Simulation summary

compound  space group  case  method  remark  result
Y2CoRu3P4  C222  +2% biaxial strain in the (001) plane  HSE06  -  mean density of states in a window of roughly ±0.2 eV centred on E_F 0.244 states/eV per atom; energy difference ΔE with respect to the unstrained lattice 13.97 meV per atom; average of the two in-plane principal stresses (tension taken as positive) 7.222 GPa
Sr2NbO4 (strontium niobium oxide)  I4/mmm  at a pressure of 5 GPa  AM05  -  mean density of states in a window of roughly ±0.2 eV centred on E_F 0.392 states/eV per atom
CsNO3  R32  -  vdW-DF-cx  without LO-TO splitting  highest-frequency Γ mode without LO–TO splitting 1331 cm^-1
Zn3MgTeSe3  Pm  at the lattice parameters of CdZn3TeSe3  PBEsol  without LO-TO splitting  highest-frequency Γ mode without LO–TO splitting 294 cm^-1